Relaxed structures from a DFT study of Zn on Al's site at the Al core of the 30° Shockley partial in AlSb (F-43m)

They can include metastable forms and reference structures, such as a clean host or a free molecule. Learned potentials proposed many of the starting structures, and made any amorphous part.

The defect in the dipole's cell (Al287Sb288Zn, charge -1), relaxed in r2SCAN:
576
Lattice="23.3494 -21.4254 1.0394 22.1577 21.4254 -0.9375 0 0 17.4789" pbc="T T T"
Sb 13.613 10.257 -0.405
Al 16.158 11.135 -0.26
Al 31.294 11.138 -0.329
Sb 18.732 6.684 -0.213
Sb 26.311 6.666 -0.179
Al 21.262 7.565 -0.176
Al 28.827 7.551 -0.238
Sb 21.23 10.238 -0.191
Sb 28.79 10.224 -0.241
Al 23.754 11.124 -0.185
Sb 16.184 13.81 -0.236
Al 18.719 14.702 -0.154
Al 26.271 14.688 -0.179
Al 18.803 4.014 -0.14
Al 26.389 3.993 -0.119
Sb 23.754 13.799 -0.147
Sb 18.794 17.378 -0.063
Sb 26.298 17.364 -0.096
Al 24.004 0.432 0.038
Al 16.573 0.46 0.046
Al 21.327 18.28 -0.033
Sb 14.118 -0.486 0.135
Al 29.272 -3.121 0.248
Al 14.141 -3.168 0.299
Sb 34.474 -3.901 0.399
Al 11.684 -6.868 0.5
Al 34.453 -6.601 0.51
Sb 11.711 -4.237 0.508
Sb 9.135 -7.632 0.642
Al 6.641 -3.15 0.772
Al 37.052 -3.077 0.887
Sb 6.697 -0.456 0.933
Al 4.247 0.486 1.046
Sb 44.898 -0.463 1.169
Al 42.393 0.442 1.227
Sb 4.608 3.143 1.32
Sb 37.205 -0.409 1.362
Al 7.176 4.016 1.393
Sb 7.239 6.695 1.494
Al 37.581 4.08 1.62
Sb 37.618 6.743 1.66
Al 9.79 7.556 1.699
Sb 12.441 3.077 1.825
Sb 35.075 3.253 1.81
Al 32.587 7.617 1.806
Sb 32.567 10.279 1.833
Al 12.348 11.182 1.757
Sb 14.912 6.686 1.866
Sb 30.095 6.675 1.939
Sb 17.433 10.243 1.936
Sb 10.437 -0.668 1.997
Al 14.969 4.01 1.951
Al 30.164 3.997 2.003
Sb 22.528 6.67 2.016
Al 17.451 7.569 1.96
Al 25.05 7.555 2.007
Sb 25.014 10.228 1.995
Al 19.965 11.131 1.993
Al 27.531 11.112 1.952
Sb 19.979 13.806 2.032
Sb 27.521 13.784 1.987
Sb 32.746 -0.455 2.118
Sb 20.078 3.113 2.067
Sb 27.656 3.105 2.069
Al 22.602 3.998 2.081
Al 22.506 14.698 2.051
Sb 22.563 17.374 2.144
Al 25.083 18.281 2.119
Sb 25.305 -0.459 2.219
Al 20.24 0.446 2.242
Al 27.819 0.431 2.179
Sb 17.731 -0.449 2.291
Al 12.821 0.451 2.252
Sb 20.401 -18.3 2.398
Al 22.917 -17.393 2.36
Sb 22.991 -14.716 2.442
Al 22.99 -6.688 2.448
Sb 22.928 -4.015 2.375
Al 17.876 -3.122 2.403
Al 25.451 -3.13 2.379
Al 17.971 -13.807 2.507
Al 25.518 -13.823 2.452
Sb 17.975 -11.135 2.534
Sb 25.547 -11.145 2.482
Al 28.08 -10.258 2.528
Al 20.492 -10.249 2.484
Sb 20.469 -7.575 2.465
Sb 28.074 -7.58 2.497
Sb 15.375 -4.03 2.499
Sb 30.569 -4.009 2.475
Al 33.103 -3.082 2.518
Al 15.419 -6.706 2.55
Al 30.61 -6.685 2.575
Al 10.399 -3.282 2.619
Al 35.069 0.708 2.615
Sb 33.168 -11.174 2.686
Al 12.934 -10.289 2.676
Sb 12.919 -7.625 2.711
Sb 35.719 -7.549 2.733
Al 7.873 -6.757 2.841
Sb 7.886 -4.092 2.905
Al 38.272 -6.696 2.977
Al 8.162 0.46 3.002
Sb 38.325 -4.018 3.071
Al 40.887 -3.147 3.17
Sb 3.081 -0.461 3.239
Al 0.585 0.456 3.303
Sb 41.153 -0.475 3.401
Al 38.651 0.392 3.502
Sb 8.501 3.086 3.562
Sb 38.803 3.098 3.754
Al 11.078 3.917 3.942
Sb 11.076 6.62 3.915
Al 36.366 7.609 3.864
Al 33.873 4.172 4.005
Sb 33.828 6.814 3.997
Al 13.611 7.56 4.027
Sb 13.613 10.253 3.969
Al 31.308 11.138 4.038
Al 28.835 7.563 4.129
Sb 28.797 10.237 4.127
Al 16.155 11.14 4.108
Sb 16.175 13.821 4.139
Sb 16.256 3.114 4.177
Sb 31.428 3.102 4.176
Al 18.794 4 4.234
Al 26.39 3.995 4.248
Sb 18.727 6.672 4.159
Sb 26.32 6.67 4.189
Al 21.257 7.56 4.195
Sb 21.233 10.235 4.179
Al 23.758 11.125 4.185
Sb 23.768 13.802 4.222
Al 18.715 14.7 4.22
Al 26.288 14.696 4.189
Al 31.528 0.404 4.329
Sb 23.877 3.107 4.274
Sb 18.773 17.376 4.322
Sb 26.344 17.376 4.271
Al 21.307 18.279 4.341
Sb 21.537 -0.454 4.416
Sb 29.024 -0.463 4.41
Al 24.043 0.437 4.395
Al 16.408 0.451 4.444
Sb 24.164 -18.291 4.54
Al 21.659 -3.125 4.55
Al 19.144 -17.404 4.599
Al 26.699 -17.385 4.553
Sb 26.78 -14.708 4.641
Al 21.729 -13.824 4.635
Sb 24.258 -7.58 4.641
Sb 19.148 -4.018 4.584
Sb 26.732 -4.023 4.586
Al 29.262 -3.126 4.627
Sb 13.879 -0.468 4.562
Sb 19.212 -14.721 4.675
Al 29.32 -13.821 4.708
Sb 21.749 -11.146 4.666
Sb 29.361 -11.138 4.727
Al 16.718 -10.256 4.731
Al 24.273 -10.256 4.663
Sb 16.695 -7.585 4.719
Al 19.207 -6.691 4.652
Al 26.789 -6.697 4.668
Al 14.098 -3.138 4.673
Sb 14.212 -11.16 4.829
Al 31.903 -10.246 4.846
Sb 31.92 -7.553 4.787
Sb 34.486 -3.904 4.777
Al 11.624 -6.695 4.878
Al 34.458 -6.608 4.886
Sb 11.59 -3.997 4.892
Sb 9.129 -7.618 5.012
Al 6.71 -3.156 5.137
Sb 6.976 -0.472 5.243
Al 35.12 0.711 5.232
Al 37.074 -3.103 5.26
Al 4.445 0.455 5.377
Sb 44.819 -0.463 5.564
Al 42.317 0.444 5.644
Sb 37.435 -0.475 5.722
Sb 4.639 3.128 5.68
Al 7.194 4.006 5.743
Sb 7.249 6.688 5.851
Al 37.608 4.075 5.96
Sb 37.627 6.74 6.028
Sb 35.117 3.23 6.135
Al 9.796 7.555 6.062
Al 12.347 11.182 6.129
Sb 12.4 3.05 6.218
Sb 14.9 6.667 6.241
Al 32.581 7.625 6.209
Sb 32.564 10.285 6.215
Al 14.946 3.984 6.33
Al 30.153 4.001 6.343
Sb 30.089 6.679 6.308
Al 17.442 7.558 6.327
Sb 17.429 10.234 6.3
Al 27.53 11.108 6.323
Sb 20.084 3.114 6.435
Sb 27.647 3.105 6.439
Al 22.606 3.998 6.45
Sb 22.53 6.67 6.385
Al 25.052 7.553 6.373
Sb 25.012 10.226 6.366
Al 19.963 11.125 6.36
Sb 19.983 13.8 6.397
Sb 27.515 13.779 6.364
Al 22.509 14.696 6.414
Sb 32.964 -0.396 6.474
Sb 22.571 17.373 6.501
Al 25.091 18.285 6.471
Sb 17.761 -0.455 6.593
Sb 25.273 -0.463 6.61
Al 20.262 0.446 6.576
Al 27.776 0.431 6.583
Al 22.904 -17.392 6.734
Sb 22.923 -4.018 6.749
Sb 20.383 -18.299 6.774
Sb 22.985 -14.714 6.814
Al 25.511 -13.815 6.824
Sb 20.466 -7.575 6.841
Al 22.987 -6.691 6.821
Sb 15.378 -4.037 6.84
Sb 30.593 -3.987 6.842
Al 17.878 -3.126 6.757
Al 25.444 -3.133 6.751
Al 12.665 0.432 6.805
Al 17.976 -13.806 6.876
Sb 17.976 -11.134 6.909
Sb 25.547 -11.138 6.851
Al 20.492 -10.249 6.857
Al 28.082 -10.25 6.901
Sb 28.083 -7.57 6.867
Al 15.424 -6.711 6.905
Al 30.622 -6.67 6.947
Al 33.134 -3.048 6.896
Al 12.933 -10.292 7.012
Sb 12.922 -7.63 7.006
Sb 33.169 -11.175 7.056
Sb 35.714 -7.549 7.112
Al 7.867 -6.767 7.221
Al 10.373 -3.278 7.195
Sb 7.864 -4.106 7.314
Al 38.264 -6.693 7.362
Sb 38.303 -4.014 7.469
Sb 3.124 -0.454 7.531
Al 40.863 -3.139 7.558
Al 0.622 0.456 7.62
Al 8.002 0.488 7.558
Sb 10.37 -0.66 7.811
Sb 41.055 -0.46 7.827
Al 38.544 0.465 7.982
Sb 8.463 3.116 7.953
Sb 38.784 3.144 8.142
Al 36.362 7.614 8.23
Al 11.055 3.932 8.324
Sb 11.066 6.63 8.288
Sb 13.612 10.254 8.339
Al 33.873 4.049 8.353
Sb 33.853 6.724 8.355
Al 13.605 7.563 8.398
Al 31.293 11.138 8.41
Sb 16.277 3.116 8.544
Sb 31.395 3.127 8.535
Sb 18.731 6.685 8.529
Al 28.827 7.551 8.502
Sb 28.79 10.224 8.498
Al 16.158 11.133 8.473
Sb 16.184 13.806 8.503
Al 31.618 0.461 8.626
Sb 23.873 3.104 8.648
Al 18.803 4.014 8.6
Al 26.389 3.993 8.621
Sb 26.311 6.666 8.561
Al 21.261 7.565 8.564
Sb 21.23 10.238 8.55
Al 23.754 11.123 8.555
Sb 23.754 13.799 8.595
Al 18.719 14.701 8.582
Al 26.271 14.688 8.561
Sb 26.298 17.364 8.645
Sb 29.103 -0.453 8.745
Sb 18.792 17.376 8.681
Al 21.325 18.279 8.702
Sb 21.49 -0.454 8.797
Al 24.004 0.432 8.779
Al 16.573 0.459 8.786
Sb 24.174 -18.292 8.9
Al 26.708 -17.389 8.909
Al 21.646 -3.125 8.921
Sb 14.118 -0.486 8.875
Al 19.142 -17.399 8.981
Sb 19.21 -14.718 9.049
Sb 26.784 -14.712 9
Al 21.727 -13.824 9.008
Sb 21.752 -11.146 9.037
Al 24.275 -10.254 9.034
Sb 24.263 -7.578 9.01
Al 19.194 -6.689 9.024
Al 26.793 -6.691 9.036
Sb 19.131 -4.014 8.956
Sb 26.738 -4.016 8.951
Al 14.141 -3.168 9.039
Al 29.269 -3.122 8.99
Al 29.325 -13.832 9.071
Sb 29.36 -11.148 9.094
Al 16.706 -10.256 9.101
Sb 16.678 -7.582 9.093
Sb 14.189 -11.139 9.198
Al 31.9 -10.25 9.216
Sb 31.915 -7.557 9.16
Al 11.683 -6.867 9.24
Sb 11.711 -4.237 9.248
Sb 34.468 -3.903 9.162
Al 34.451 -6.605 9.267
Sb 9.134 -7.631 9.382
Al 6.641 -3.15 9.513
Al 37.046 -3.083 9.674
Sb 6.697 -0.457 9.673
Al 4.246 0.485 9.786
Sb 44.895 -0.464 9.908
Al 42.389 0.438 9.986
Sb 37.205 -0.416 10.127
Sb 4.608 3.142 10.06
Al 7.175 4.014 10.133
Sb 7.238 6.693 10.233
Al 37.579 4.075 10.363
Sb 37.617 6.739 10.397
Al 9.789 7.556 10.439
Al 32.587 7.616 10.544
Al 12.345 11.189 10.498
Sb 12.441 3.077 10.565
Sb 35.074 3.246 10.552
Sb 14.912 6.687 10.607
Sb 32.567 10.278 10.57
Sb 10.436 -0.668 10.737
Al 14.969 4.011 10.691
Al 30.164 3.997 10.744
Sb 30.095 6.675 10.678
Al 17.449 7.575 10.699
Al 25.049 7.555 10.747
Sb 17.428 10.25 10.676
Sb 25.013 10.229 10.736
Al 19.961 11.135 10.732
Al 27.531 11.112 10.692
Sb 27.52 13.785 10.727
Sb 20.078 3.114 10.807
Sb 27.656 3.104 10.809
Al 22.601 3.998 10.821
Sb 22.527 6.671 10.757
Sb 19.973 13.81 10.774
Al 22.5 14.699 10.79
Sb 32.75 -0.469 10.863
Al 27.82 0.43 10.921
Sb 22.556 17.375 10.884
Al 25.077 18.28 10.858
Sb 25.305 -0.46 10.958
Sb 17.731 -0.449 11.031
Al 20.24 0.446 10.982
Al 12.821 0.451 10.992
Sb 20.398 -18.303 11.14
Al 22.915 -17.395 11.1
Sb 22.927 -4.015 11.113
Al 17.877 -3.122 11.142
Al 25.451 -3.131 11.117
Sb 22.989 -14.718 11.182
Al 17.97 -13.808 11.248
Al 25.516 -13.825 11.191
Sb 25.544 -11.148 11.221
Al 20.491 -10.25 11.224
Sb 20.469 -7.576 11.204
Sb 28.069 -7.584 11.236
Al 22.989 -6.689 11.187
Sb 15.376 -4.03 11.238
Sb 30.558 -4.012 11.21
Sb 17.975 -11.136 11.273
Al 28.076 -10.26 11.268
Al 15.419 -6.706 11.29
Al 30.603 -6.687 11.319
Al 33.095 -3.101 11.299
Sb 33.167 -11.175 11.428
Al 12.934 -10.29 11.415
Al 10.398 -3.283 11.359
Al 35.065 0.705 11.378
Sb 12.92 -7.626 11.45
Sb 35.72 -7.546 11.482
Al 7.872 -6.757 11.581
Sb 7.885 -4.092 11.646
Al 38.273 -6.67 11.707
Al 8.162 0.459 11.742
Sb 38.302 -4.018 11.838
Al 40.848 -3.159 11.904
Sb 3.078 -0.462 11.979
Al 0.581 0.453 12.044
Sb 41.138 -0.483 12.145
Al 38.637 0.393 12.29
Sb 8.501 3.086 12.302
Sb 38.804 3.102 12.495
Al 36.366 7.609 12.602
Al 11.078 3.918 12.681
Al 33.872 4.174 12.745
Sb 11.076 6.621 12.654
Sb 33.828 6.816 12.735
Sb 13.612 10.257 12.709
Al 13.61 7.565 12.767
Al 31.308 11.137 12.776
Al 16.151 11.155 12.849
Sb 16.256 3.115 12.917
Sb 31.428 3.102 12.915
Sb 18.725 6.677 12.899
Sb 26.32 6.669 12.928
Al 21.256 7.563 12.934
Al 28.835 7.564 12.868
Sb 21.229 10.238 12.918
Sb 28.797 10.237 12.866
Al 23.755 11.126 12.924
Sb 16.163 13.833 12.88
Al 26.285 14.696 12.929
Sb 23.877 3.107 13.014
Al 18.793 4.003 12.973
Al 26.391 3.994 12.987
Sb 23.764 13.804 12.962
Al 18.702 14.71 12.96
Sb 26.34 17.376 13.01
Sb 29.027 -0.463 13.15
Al 24.044 0.436 13.134
Al 31.535 0.404 13.07
Sb 18.756 17.384 13.06
Al 21.29 18.277 13.08
Sb 21.538 -0.454 13.155
Al 16.408 0.452 13.183
Sb 24.162 -18.293 13.28
Al 19.142 -17.4 13.341
Al 26.696 -17.387 13.292
Sb 19.149 -4.018 13.323
Sb 26.728 -4.023 13.325
Al 21.661 -3.125 13.289
Sb 13.879 -0.467 13.302
Sb 19.213 -14.719 13.416
Sb 26.778 -14.711 13.38
Al 21.729 -13.823 13.375
Al 29.316 -13.824 13.448
Sb 21.749 -11.145 13.406
Al 24.273 -10.256 13.402
Sb 24.257 -7.58 13.381
Al 19.208 -6.691 13.392
Al 26.787 -6.697 13.408
Al 14.098 -3.138 13.413
Al 29.258 -3.128 13.366
Sb 29.356 -11.143 13.466
Al 16.718 -10.255 13.47
Sb 16.696 -7.585 13.458
Sb 31.915 -7.56 13.524
Sb 34.507 -3.893 13.501
Sb 14.212 -11.159 13.567
Al 31.896 -10.248 13.585
Al 11.624 -6.696 13.617
Al 34.44 -6.574 13.618
Sb 11.59 -3.997 13.632
Sb 9.129 -7.619 13.751
Al 6.706 -3.156 13.877
Zn 37.059 -3.111 13.995
Sb 6.975 -0.473 13.982
Al 35.153 0.71 13.994
Al 4.443 0.454 14.116
Sb 44.815 -0.464 14.304
Al 42.309 0.437 14.384
Sb 4.638 3.127 14.419
Sb 37.429 -0.51 14.476
Al 7.193 4.006 14.483
Sb 7.249 6.688 14.59
Al 37.607 4.081 14.699
Sb 37.627 6.745 14.767
Al 9.796 7.558 14.801
Sb 35.115 3.238 14.874
Al 32.582 7.626 14.947
Al 12.346 11.198 14.865
Sb 12.4 3.051 14.957
Sb 14.899 6.669 14.98
Sb 30.09 6.68 15.047
Sb 17.426 10.241 15.04
Sb 32.565 10.285 14.954
Al 14.946 3.986 15.069
Al 30.154 4.002 15.081
Sb 22.53 6.671 15.124
Al 17.44 7.564 15.068
Al 25.052 7.554 15.112
Sb 25.012 10.227 15.104
Al 19.96 11.129 15.1
Al 27.53 11.108 15.062
Sb 19.977 13.805 15.135
Sb 27.515 13.779 15.102
Sb 32.971 -0.397 15.209
Sb 20.084 3.115 15.174
Sb 27.648 3.105 15.179
Al 22.606 3.999 15.189
Al 22.504 14.698 15.154
Sb 22.564 17.375 15.238
Al 25.086 18.285 15.211
Sb 17.761 -0.454 15.332
Sb 25.274 -0.463 15.349
Al 20.262 0.446 15.314
Al 27.777 0.43 15.319
Sb 20.381 -18.303 15.512
Al 22.901 -17.394 15.474
Sb 22.924 -4.017 15.49
Al 17.879 -3.126 15.497
Al 25.446 -3.133 15.492
Al 12.665 0.433 15.544
Sb 22.984 -14.715 15.553
Al 17.976 -13.802 15.615
Al 25.51 -13.816 15.563
Sb 17.977 -11.131 15.648
Sb 25.546 -11.139 15.591
Al 28.08 -10.25 15.639
Al 20.493 -10.247 15.597
Sb 20.467 -7.574 15.581
Sb 28.081 -7.571 15.606
Al 15.425 -6.711 15.644
Al 22.988 -6.69 15.561
Sb 15.379 -4.037 15.579
Sb 30.588 -3.986 15.581
Al 33.133 -3.057 15.591
Sb 12.923 -7.63 15.745
Al 30.619 -6.668 15.68
Sb 33.171 -11.173 15.793
Al 12.934 -10.293 15.751
Sb 35.717 -7.536 15.837
Al 10.372 -3.278 15.934
Al 7.866 -6.768 15.96
Al 38.264 -6.657 16.11
Sb 7.863 -4.106 16.052
Sb 38.292 -3.995 16.178
Al 40.833 -3.145 16.303
Sb 3.124 -0.454 16.27
Al 8.001 0.488 16.297
Al 0.622 0.455 16.357
Sb 10.369 -0.66 16.55
Sb 41.045 -0.46 16.567
Al 38.534 0.486 16.675
Sb 8.463 3.116 16.693
Sb 38.788 3.158 16.883
Sb 11.066 6.631 17.027
Al 36.363 7.616 16.969
Al 11.055 3.933 17.063
Al 33.872 4.055 17.087
Sb 33.853 6.729 17.096
Al 13.606 7.565 17.136
Al 31.618 0.462 17.347
Sb 16.277 3.116 17.283
Sb 31.395 3.129 17.273
Sb 23.873 3.104 17.387
Sb 21.49 -0.453 17.536
Sb 29.103 -0.452 17.484
Sb 24.173 -18.292 17.638
Al 26.708 -17.388 17.648
Al 19.144 -17.393 17.718
Sb 26.784 -14.711 17.74
Al 21.73 -13.82 17.747
Sb 19.132 -4.013 17.696
Sb 26.74 -4.015 17.694
Al 21.646 -3.124 17.661
Sb 19.213 -14.713 17.788
Al 29.326 -13.831 17.81
Sb 21.754 -11.143 17.776
Sb 29.362 -11.146 17.833
Al 16.706 -10.254 17.841
Al 24.277 -10.253 17.774
Sb 16.679 -7.58 17.832
Sb 24.265 -7.577 17.75
Al 19.194 -6.688 17.764
Al 26.794 -6.69 17.775
Sb 14.189 -11.137 17.938
Sb 31.916 -7.554 17.894
Al 31.901 -10.247 17.952
